Computed values

La3BeInS7 (P6_3) by DFT-r2SCAN → electron DOS mass mde 6.4 m₀, effective density of states in the conduction band at room temperature 4e+20 cm⁻³, ΔE to next CB 0.62 eV, effective hole mass 1.7 m₀, valence-band density-of-states effective mass 2.3 m₀, NV (300 K) 9e+19 cm⁻³
Ag2MgGeS4 (I-4) by DFT-r2SCAN → electron DOS mass mde 0.23 m₀, effective density of states in the conduction band at room temperature 2.8e+18 cm⁻³, ΔE to next CB 1.33 eV, effective hole mass 2.0 m₀, valence-band density-of-states effective mass 4.7 m₀, NV (300 K) 2.5e+20 cm⁻³
Cs3SrNi2F9 (P-3m1) by r2SCAN+U → electron DOS mass mde 17 m₀, effective density of states in the conduction band at room temperature 1.8e+21 cm⁻³, energy of the next same-spin conduction band above the lowest conduction band 0.04 eV, effective hole mass 27 m₀, valence-band density-of-states effective mass 25 m₀, NV (300 K) 3.2e+21 cm⁻³
Na3MnTi2Se6 (P-1) by DFT-r2SCAN → electron DOS mass mde 1.8 m₀, effective density of states in the conduction band at room temperature 6e+19 cm⁻³, energy of the next same-spin conduction band above the lowest conduction band 0.20 eV, opposite-spin CB edge relative to the overall CB minimum 0.22 eV, effective hole mass 3.1 m₀, valence-band density-of-states effective mass 2.8 m₀